Simulation summary

Q: What does PET-MAD-S 1.6 (machine-learned potential) give for CuAsS2 (No. 62)?
A: The modulus of rigidity (Hill average) is 21.14 GPa, the E_Hill is 52.50 GPa, the ν_VRH is 0.242, the longitudinal wave velocity of the polycrystalline aggregate is 3.826 km s⁻¹, the isotropic aggregate VS is 2.233 km s⁻¹ and the θD^el is 272.4 K.

Q: What does vdW-DF3-opt2 give for AlAgZn (P-6m2) (on the lattice of MgAgZn)?
A: The electronic DOS in a window of about ±0.2 eV centered on the Fermi energy is 0.344 states/eV per atom and the average band velocity magnitude at EF is 9.373 10⁵ m/s.

Task: estimate the PBEsol result for Ca8N2Sb2TeSe (No. 38).
Answer: electron effective mass 0.30 m_e

Q: What does WC give for rock-salt lead sulfide (biaxial ε∥ = +2%, (111) plane)?
A: The strain-induced change in total energy is 5.340 meV per atom and the mean biaxial stress (tension positive) is 1.621 GPa.

Q: What does PBEsol give for W3Te4 (P63/m) (on the lattice of Nb3Te4)?
A: The theoretical band gap Eg is 0.00 eV.

Task: estimate the HSE06 result for MoRh3Al2 (No. 123) (remark: without LO-TO splitting).
Answer: ω_max(Γ) 396 cm^-1

Q: What does r2SCAN give for AgCoP (No. 216) (at the lattice parameters of RhCoP) (remark: without LO-TO splitting)?
A: The ω_max(Γ) is 387 cm^-1.

Task: estimate the PET-MAD-S 1.6 (machine-learned potential) result for La2AgAu (No. 38).
Answer: lowest optical phonon frequency at Γ (imaginary shown as negative) 63.98 cm^-1

Task: estimate the HSE06 result for Li2RaSiSe4 (I-42m).
Answer: theoretical minimum direct band gap 2.999 eV and hole conductivity effective mass (directional harmonic mean) 0.785 m_e

Task: estimate the PBEsol result for Zr3Ti3Mn2CoPd3 (No. 35) (remark: doubtful: it relaxed to a cell whose proportions differ from the given one's by over 8%).
Answer: ΔHf -0.45 eV per atom

Q: What does PBEsol give for ZrRuNiGa (No. 216)?
A: The electronic DOS in a window of about ±0.2 eV centered on the Fermi energy is 0.709 states/eV per atom, the average band velocity magnitude at EF is 3.531 10⁵ m/s, the intraband plasma frequency ωp (isotropic average) is 4.323 eV and the orientationally averaged ρλ figure of merit is 10.20 10⁻¹⁶ Ω m².

Q: What does r2SCAN give for CuSn (No. 11)?
A: The mass per unit volume is 8.294 g/cm3, the average nearest-neighbor distance is 2.573 Å, the unit-cell edge length a is 3.846 Å, the length of lattice vector b is 4.099 Å, the unit-cell edge length c is 5.010 Å and the β (conventional cell) is 112.5 degrees.

Task: estimate the SevenNet-l3i5 (machine-learned potential) result for Zr3CN (No. 148).
Answer: ΔHf -1.07 eV per atom

Q: What does PBEsol give for SrAu2ZnGa (No. 119) (remark: without LO-TO splitting)?
A: The ω_max(Γ) is 167 cm^-1.

Q: What does PBEsol give for KIrSe2 (R3m)?
A: The bulk modulus B0 is 62 GPa.

Task: estimate the PBEsol+D3 result for Ga2AlNP2 (P3m1) (+1% biaxial strain in the (0001) plane).
Answer: strain-induced change in total energy 2.189 meV per atom and mean biaxial stress (tension positive) 1.947 GPa